Simulation summary

When the gas-phase dissociation Ru(CO)3(tBu-dad) → Ru(CO)2(tBu-dad) + CO (tBu-dad: 1,4-di-tert-butyl-1,4-diazabutadiene) is calculated with ωB97M-V//ωB97X-D3(BJ) (remark: not checked against measurements; far from the other functionals; a ground state's spin is unsure), the bond cleavage energy at 0 K is 1.21 eV.
We ran B2GP-PLYP-D3(BJ)//ωB97X-D3(BJ) on the gas-phase dissociation 4-MeOC6H4NH2 → C7H8NO (SMILES COc1ccc([NH])cc1) + H (parent molecule: 4-methoxyaniline) (remark: not checked against measurements; spin-contaminated) and found that its bond cleavage energy at 0 K is 3.82 eV.
We ran CCSD(T)//ωB97X-D3(BJ) on the splitting of a free OsF2 molecule into neutral OsF and F fragments (remark: not checked against measurements; includes a large, rough spin-orbit shift) and found that its bond cleavage energy at 0 K is 5.17 eV.
When the gas-phase dissociation AlH2(hmds) → AlH(hmds) + H (hmds: bis(trimethylsilyl)amido) is calculated with r²SCAN-D4//ωB97X-D3(BJ) (remark: not checked against measurements), the bond cleavage energy at 0 K is 3.41 eV.
We ran CCSD(T)//ωB97X-D3(BJ) on Ti–SH bond cleavage in gas-phase Ti(SH) (remark: not checked against measurements; a ground state's spin is unsure) and found that its bond cleavage energy at 0 K is 3.00 eV.
We ran r²SCAN-D4//ωB97X-D3(BJ) on the gas-phase dissociation MoCl2(NCMe) → MoCl2 + MeCN (NCMe: acetonitrile) (remark: not checked against measurements) and found that its bond cleavage energy at 0 K is 1.92 eV.
We ran B2GP-PLYP-D3(BJ)//ωB97X-D3(BJ) on the gas-phase dissociation MoO(NMe2) → Mo(NMe2) + O (remark: not checked against measurements) and found that its bond cleavage energy at 0 K is 6.90 eV.
When Hf–NH2 bond cleavage in gas-phase Hf(NH2) is calculated with PBE0-D3(BJ)//ωB97X-D3(BJ) (remark: not checked against measurements; an atom's spin-orbit lowering may be too small), the bond cleavage energy at 0 K is 4.37 eV.